single titanium atom adsorbed on the Si/Ti-terminated (001) face of TiSi in the FeB structure, ideal cut, lowest-energy termination by PBEsol + transition-state theory with r²SCAN vibrations (remark: the same calculation in r2SCAN missed its lab check on pure metals' adatoms; its lowest form is Ti on Si's site plus Si adatom; a lower path may exist; uses lower magnetic states in which it wasn't relaxed; this ideal face wouldn't be stable in equilibrium) -> log10 of the surface-defect hopping diffusivity in cm²/s at 300 °C, transverse to [010] -20.6, log₁₀ δD (surface mass transport, cm³/s, 100 °C, across [010], stoichiometric) -59.4, log₁₀ δD (surface mass transport, cm³/s, 300 °C, across [010], stoichiometric) -41.7, log₁₀ δD (surface mass transport, cm³/s, 400 °C, across [010], stoichiometric) -36.8
zirconium trialuminide (Pm-3m), Al on Zr's site paired with one Zr vacancy by r²SCAN + transition-state theory with r²SCAN vibrations (remark: this method missed its lab check on diffusion in compounds) -> log₁₀ of the defect's own diffusivity (cm²/s, not multiplied by defect concentration) at 300 °C -31.7
surface Si vacancy on Hf/Si-terminated HfSi(110) (FeB structure), ideal cut by PBEsol + transition-state theory with r²SCAN vibrations (remark: the same calculation in r2SCAN missed its lab check on pure metals' adatoms; a lower path may exist; another, rearranged cut of this plane is lower; this ideal face wouldn't be stable in equilibrium) -> log10 of the surface-defect hopping diffusivity in cm²/s at 300 °C, transverse to [001] -22.6, log₁₀ δD (surface mass transport, cm³/s, 100 °C, across [001], stoichiometric) -71.6, log₁₀ δD (surface mass transport, cm³/s, 300 °C, across [001], stoichiometric) -49.3, log₁₀ δD (surface mass transport, cm³/s, 400 °C, across [001], stoichiometric) -43.1
ZrSi (Cmcm), Si vacancy by PBEsol + transition-state theory with r²SCAN vibrations (remark: the same calculation in r2SCAN missed its lab check on diffusion in compounds) -> log₁₀ of the defect's own diffusivity parallel to a (cm²/s, not multiplied by defect concentration) at 300 °C -34.7
cobalt disilicide (Fm-3m), interstitial silicon by RPBE + transition-state theory with r²SCAN vibrations (remark: the same calculation in r2SCAN missed its lab check on diffusion in compounds; its lowest form is Si on Co's site plus Co interstitial; the vibrations may not be converged with the k-points) -> log₁₀ of the defect's own diffusivity (cm²/s, not multiplied by defect concentration) at 300 °C -22.9
hafnium disilicide (Cmcm), Hf on Si's site paired with one Si vacancy by PBEsol + transition-state theory with r²SCAN vibrations (remark: the same calculation in r2SCAN missed its lab check on diffusion in compounds) -> log₁₀ of the defect's own diffusivity parallel to a (cm²/s, not multiplied by defect concentration) at 300 °C -16.5
Cu adatom on the Al-terminated (11-1) surface of C2/m CuAl, top atoms shifted to the lowest form found in the cut's own cell, cell with β = 125° by RPBE + transition-state theory with r²SCAN vibrations (remark: the same calculation in r2SCAN missed its lab check on pure metals' adatoms; its lowest form is Cu on Al's site plus Al adatom; a lower form of the defect may exist; this form of the face wouldn't be stable in equilibrium; the path runs obliquely to this direction) -> log10 of the surface-defect hopping diffusivity in cm²/s at 300 °C, transverse to [1-10] -5.1, log₁₀ δD (surface mass transport, cm³/s, 100 °C, across [1-10], stoichiometric) -21.5, log₁₀ δD (surface mass transport, cm³/s, 300 °C, across [1-10], stoichiometric) -17.2, log₁₀ δD (surface mass transport, cm³/s, 400 °C, across [1-10], stoichiometric) -16.0
tantalum disilicide (P6_222), Ta on Si's site paired with one Si vacancy by RPBE + transition-state theory with r²SCAN vibrations (remark: the same calculation in r2SCAN missed its lab check on diffusion in compounds) -> log10(D_defect,c / cm² s⁻¹) at 300 °C -16.1
Al adatom on Al/Sc-terminated C15 Al2Sc(110), ideal cut, lowest-energy termination by PBEsol + transition-state theory with r²SCAN vibrations (remark: the same calculation in r2SCAN missed its lab check on pure metals' adatoms; this ideal face wouldn't be stable in equilibrium) -> log10 of the surface-defect hopping diffusivity in cm²/s at 300 °C, parallel to [-110] -15.9
surface Si vacancy on Si-terminated RhSi(011) (MnP structure), ideal cut, lowest-energy termination by r²SCAN + transition-state theory with r²SCAN vibrations (remark: this method missed its lab check on pure metals' adatoms) -> log10 of the surface-defect hopping diffusivity in cm²/s at 300 °C, parallel to [100] -22.0, log10 of the surface-layer thickness–diffusivity product for mass transport (δD, cm^3 s^-1), 100 °C, along [100], at exact stoichiometry -58.4, log10 of the surface-layer thickness–diffusivity product for mass transport (δD, cm^3 s^-1), 300 °C, along [100], at exact stoichiometry -40.7, log10 of the surface-layer thickness–diffusivity product for mass transport (δD, cm^3 s^-1), 400 °C, along [100], at exact stoichiometry -35.8
Zr3Al (Pm-3m), interstitial Al by r²SCAN + transition-state theory with r²SCAN vibrations (remark: this method missed its lab check on diffusion in compounds; the barrier is too low for transition-state theory) -> log₁₀ of the defect's own diffusivity (cm²/s, not multiplied by defect concentration) at 300 °C -4.2
Pd surface vacancy on Fe2P-structured Pd2Si(10-10) with mixed Pd–Si termination, ideal cut, lowest-energy termination by RPBE + transition-state theory with r²SCAN vibrations (remark: the same calculation in r2SCAN missed its lab check on pure metals' adatoms; the vibrations may not be converged with the k-points; a lower path may exist; the crystal distorts easily, so it may depend on the cell; may be far off, as the crystal is nearly unstable) -> log10 of the surface-defect hopping diffusivity in cm²/s at 300 °C, transverse to [001] -11.7, log₁₀ δD (surface mass transport, cm³/s, 100 °C, across [001], stoichiometric) -31.7, log₁₀ δD (surface mass transport, cm³/s, 300 °C, across [001], stoichiometric) -24.1, log₁₀ δD (surface mass transport, cm³/s, 400 °C, across [001], stoichiometric) -22.1
Ru2Si (Pnma), interstitial Si by PBEsol + transition-state theory with r²SCAN vibrations (remark: the same calculation in r2SCAN missed its lab check on diffusion in compounds; a lower path may exist) -> log₁₀ of the defect's own diffusivity parallel to a (cm²/s, not multiplied by defect concentration) at 300 °C -10.3
the Si adatom on Si-terminated C54 TiSi2(111), top atoms shifted to the lowest form found in the cut's own cell, with a the shortest axis and c the longest by r²SCAN + transition-state theory with r²SCAN vibrations (remark: this method missed its lab check on pure metals' adatoms; a lower path may exist; the path runs obliquely to this direction) -> log10 of the surface-defect hopping diffusivity in cm²/s at 300 °C, transverse to [-110] -8.1, log₁₀ δD (surface mass transport, cm³/s, 100 °C, across [-110], stoichiometric) -28.8, log₁₀ δD (surface mass transport, cm³/s, 300 °C, across [-110], stoichiometric) -22.2, log₁₀ δD (surface mass transport, cm³/s, 400 °C, across [-110], stoichiometric) -20.4
calcium disilicide (R-3m), silicon monovacancy by PBEsol + transition-state theory with r²SCAN vibrations (remark: the same calculation in r2SCAN missed its lab check on diffusion in compounds; a lower path may exist; an unusually large prefactor, for which the harmonic approximation is untested) -> log10(D_defect,c / cm² s⁻¹) at 300 °C -36.1
VSi2 (P6222), Si on V's site paired with one V vacancy by PBEsol + transition-state theory with r²SCAN vibrations (remark: the same calculation in r2SCAN missed its lab check on diffusion in compounds; a lower path may exist) -> log10 of the defect diffusivity in the basal plane in cm²/s at 300 °C -41.3
Al vacancy on Al-terminated L12 Al3Lu(110), ideal cut, lowest-energy termination by RPBE + transition-state theory with r²SCAN vibrations (remark: the same calculation in r2SCAN missed its lab check on pure metals' adatoms; a lower path may exist; this ideal face wouldn't be stable in equilibrium) -> log10 of the surface-defect hopping diffusivity in cm²/s at 300 °C, transverse to [001] -14.1, log₁₀ δD (surface mass transport, cm³/s, 100 °C, across [001], stoichiometric) -30.9, log₁₀ δD (surface mass transport, cm³/s, 300 °C, across [001], stoichiometric) -23.4, log₁₀ δD (surface mass transport, cm³/s, 400 °C, across [001], stoichiometric) -21.3
RuSi (Pm-3m), Si vacancy by r²SCAN + transition-state theory with r²SCAN vibrations (remark: this method missed its lab check on diffusion in compounds) -> log₁₀ of the defect's own diffusivity (cm²/s, not multiplied by defect concentration) at 300 °C -18.4
Cu self-adatom on fcc Cu(331), ideal cut by PBEsol + transition-state theory with r²SCAN vibrations (remark: the same calculation in r2SCAN missed its lab check) -> log10 of the surface-defect hopping diffusivity in cm²/s at 300 °C, transverse to [-110] -8.2, log₁₀(δD_s,⊥ / cm³ s⁻¹) at 100 °C, perpendicular to [-110] -24.7, log₁₀(δD_s,⊥ / cm³ s⁻¹) at 300 °C, perpendicular to [-110] -19.0, log₁₀(δD_s,⊥ / cm³ s⁻¹) at 400 °C, perpendicular to [-110] -17.5
V_Al on the Al-terminated D0_22 Al3Nb(001) surface, ideal cut, lowest-energy termination by PBEsol + transition-state theory with r²SCAN vibrations (remark: the same calculation in r2SCAN missed its lab check on pure metals' adatoms; this ideal face wouldn't be stable in equilibrium) -> decimal logarithm of the defect diffusivity in cm²/s at 300 °C -5.7
Zr2Si (I4/mcm), interstitial Si by PBEsol + transition-state theory with r²SCAN vibrations (remark: the same calculation in r2SCAN missed its lab check on diffusion in compounds) -> log10(D_defect,c / cm² s⁻¹) at 300 °C -6.4
lanthanum disilicide (I4_1/amd), interstitial silicon by r²SCAN + transition-state theory with r²SCAN vibrations (remark: this method missed its lab check on diffusion in compounds; a lower path may exist) -> log10(D_defect,c / cm² s⁻¹) at 300 °C -7.0
NiSi (Pnma), Ni vacancy by PBEsol + transition-state theory with r²SCAN vibrations (remark: the same calculation in r2SCAN missed its lab check on diffusion in compounds; a lower path may exist) -> log10(D_defect,b / cm² s⁻¹) at 300 °C -19.0
AuAl (P2_1/m), interstitial aluminum, cell with β = 92° by RPBE + transition-state theory with r²SCAN vibrations (remark: the same calculation in r2SCAN missed its lab check on diffusion in compounds; a lower path may exist) -> log D_defect (D in cm²/s, base 10) at 300 °C across (001) -8.0